Computed values

chlorine-passivated germanium (001) surface with 2×1 periodicity, neutral Bi atom on Ge's site, 1.28 nm² surface cell by HSE06-D3(BJ)//r2SCAN+rVV10 (remark: r2SCAN+rVV10 missed its lab check; its electronic state is in doubt) → segregation energy from the ninth atomic layer to the fourth atomic layer (between the dimer rows) (negative if favourable) -0.19 eV